First-principles data

| Crystal | Space group | Case | Functional | Remark | Result |
|---|---|---|---|---|---|
| TaNb3N4 | P-6m2 | - | rSCAN | - | density of states within about 0.2 eV of the Fermi energy 0.173 states/eV per atom |
| MoRh intermetallic | R-3m | under biaxial strain of +2% in the (0001) plane | PBE+SOC | - | density of states within about 0.2 eV of the Fermi energy 0.927 states/eV per atom; avg. Fermi velocity v_F 5.706 10⁵ m/s |
| eta2-AlCu | C2/m | +3% uniaxial strain along [001] | PBE | - | density of states within about 0.2 eV of the Fermi energy 0.215 states/eV per atom; strain-induced change in total energy 6.113 meV per atom; uniaxial stress σ (positive in tension) 4.540 GPa |
| Ag3Bi intermetallic | Pmm2 | fixed Ag3Sb cell | r²SCAN | - | density of states within about 0.2 eV of the Fermi energy 0.270 states/eV per atom; avg. Fermi velocity v_F 10.33 10⁵ m/s |
| MgCu4S4Se | R3m | - | PBEsol | - | density of states within about 0.2 eV of the Fermi energy 0.727 states/eV per atom |
| L12 Ag3Au | - | - | PBE | - | density of states within about 0.2 eV of the Fermi energy 0.260 states/eV per atom |
| Sr2TiNbO6 (strontium titanium niobium oxide) | P4/mmm | - | PBE | - | density of states within about 0.2 eV of the Fermi energy 0.213 states/eV per atom |
| RuNiAl2 intermetallic | P4/mmm | under biaxial strain of -3% in the (001) plane | PBEsol | - | density of states within about 0.2 eV of the Fermi energy 0.353 states/eV per atom; avg. Fermi velocity v_F 5.425 10⁵ m/s; strain-induced change in total energy 25.28 meV per atom; average in-plane stress (tensile positive) -10.97 GPa |
| Ru2Nb3C2N3 | Amm2 | - | WC | - | density of states within about 0.2 eV of the Fermi energy 0.431 states/eV per atom |
| trigonal barium disilicide | - | - | PBE+SOC | - | density of states within about 0.2 eV of the Fermi energy 0.383 states/eV per atom; avg. Fermi velocity v_F 5.695 10⁵ m/s |
| ordered Mg0.2Hg0.4Zn0.4O | C2/m | - | PBE | - | density of states within about 0.2 eV of the Fermi energy 0.105 states/eV per atom |
| TiLuAl2O6 | P4/mmm | - | PBE | - | density of states within about 0.2 eV of the Fermi energy 0.308 states/eV per atom; electron spin polarization in an energy window around E_F 100 %; maximum local spin moment 0.985 Bohr magnetons |
| GaInNAs | R3m | under 2 GPa pressure | rVV10 | - | density of states within about 0.2 eV of the Fermi energy 0.244 states/eV per atom |
| Cu2IrAg intermetallic | C2/m | - | PBEsol | - | density of states within about 0.2 eV of the Fermi energy 0.665 states/eV per atom; avg. Fermi velocity v_F 3.978 10⁵ m/s; ħω_p (directional average) 5.161 eV; orientation-averaged ρλ product 9.697 10⁻¹⁶ Ω m² |
| B2 MgSc | - | uniaxial [110] strain of -1% | LDA | - | density of states within about 0.2 eV of the Fermi energy 1.266 states/eV per atom; avg. Fermi velocity v_F 2.834 10⁵ m/s; strain-induced change in total energy 0.283 meV per atom; uniaxial stress σ (positive in tension) -0.553 GPa |
| HfW3Si4 | Pmm2 | - | r²SCAN | - | density of states within about 0.2 eV of the Fermi energy 0.374 states/eV per atom |
| TaNbVN3 (tantalum niobium vanadium nitride) | P3m1 | - | PW91 | doubtful | density of states within about 0.2 eV of the Fermi energy 0.115 states/eV per atom |
| 1T-tantalum diselenide | P-3m1 | - | PBE+D3(BJ) | - | density of states within about 0.2 eV of the Fermi energy 0.487 states/eV per atom; avg. Fermi velocity v_F 5.670 10⁵ m/s; arithmetic mean of the Voigt and Reuss shear moduli 36.29 GPa; Young's modulus E in the Hill approximation 87.19 GPa; elastic constant C11 149.2 GPa; elastic constant C12 24.55 GPa |
| Pb2TiVO6 (lead titanium vanadium oxide) | P4/mmm | - | PBE | - | density of states within about 0.2 eV of the Fermi energy 0.287 states/eV per atom |
| MnNiO2 (manganese nickel oxide) | P4/mmm | - | PBE | - | density of states within about 0.2 eV of the Fermi energy 0.572 states/eV per atom; avg. Fermi velocity v_F 2.895 10⁵ m/s; electron spin polarization in an energy window around E_F -38.89 %; maximum local spin moment 4.140 Bohr magnetons |
| PdPt2NiSi2 (palladium platinum nickel silicide) | R-3m | - | PBE | - | density of states within about 0.2 eV of the Fermi energy 0.485 states/eV per atom |
| ordered InSb0.8As0.2 | R3m | +3% [0001] uniaxial strain, lateral dimensions fixed | LDA | - | density of states within about 0.2 eV of the Fermi energy 0.042 states/eV per atom |
| hexagonal close-packed zirconium | - | - | PW91+SOC | - | density of states within about 0.2 eV of the Fermi energy 1.025 states/eV per atom |
| TaWCr2P4 | Amm2 | at 6 GPa | LDA | - | density of states within about 0.2 eV of the Fermi energy 0.434 states/eV per atom |